First-principles data

Compound; Space group; Case; Method; Remark; Result; experimental value
pyrite-type PdSe2(100) surface; -; film thickness 12.4 Å; DFT-PBEsol; -; density of states N(E) averaged over approximately EF ± 0.2 eV 0.462 states/eV per atom; -
Sn8AuPd(010) surface; C222, #21; film thickness 11.8 Å; DFT-r2SCAN; -; density of states N(E) averaged over approximately EF ± 0.2 eV 0.434 states/eV per atom; -
WMo3; P4/mmm; (110) surface, 6.7 Å film; DFT-PBEsol; -; density of states N(E) averaged over approximately EF ± 0.2 eV 0.983 states/eV per atom; -
hcp Ge(0001) surface; -; film thickness 12.5 Å; PW91; -; density of states N(E) averaged over approximately EF ± 0.2 eV 0.533 states/eV per atom; -
bcc Fe; -; -; DFT-PBEsol; -; "density of states N(E) averaged over approximately EF ± 0.2 eV 0.938 states/eV per atom; average vF 4.205 10⁵ m/s; spin polarization P close to the Fermi level 44.79 %; maximum local spin moment 2.109 Bohr magnetons"; ordered moment = 2.2 μB (for Fe, polarized neutron diffraction)
TiCrTe4; C2/m; sheet, 2 layers; DFT (LDA); -; "density of states N(E) averaged over approximately EF ± 0.2 eV 0.405 states/eV per atom; maximum local spin moment 3.033 Bohr magnetons"; -
h-RuZrP(10-10) surface; -; film thickness 22.2 Å; DFT-PBE; -; density of states N(E) averaged over approximately EF ± 0.2 eV 0.628 states/eV per atom; -
HfTiS2Se2; Cm; -; LDA (VWN); doubtful; density of states N(E) averaged over approximately EF ± 0.2 eV 0.136 states/eV per atom; -
ZrTiC2; R-3m; (11-20) surface, 6.4 Å film; DFT-r2SCAN; doubtful; density of states N(E) averaged over approximately EF ± 0.2 eV 0.151 states/eV per atom; -
Ta3CN2(010) surface; Amm2, #38; film thickness 9.2 Å; WC; -; density of states N(E) averaged over approximately EF ± 0.2 eV 0.494 states/eV per atom; -
WGeSi(100) surface; I4mm, #107; film thickness 4.9 Å; DFT-PBE; -; density of states N(E) averaged over approximately EF ± 0.2 eV 0.474 states/eV per atom; -
LaLu; P-6m2, #187; -; DFT-PBEsol; -; "density of states N(E) averaged over approximately EF ± 0.2 eV 1.807 states/eV per atom; average vF 2.589 10⁵ m/s; Hill-averaged shear modulus GH 17.47 GPa; E_Hill 44.86 GPa; stiffness matrix element C11 54.77 GPa; stiffness matrix element C12 19.83 GPa"; -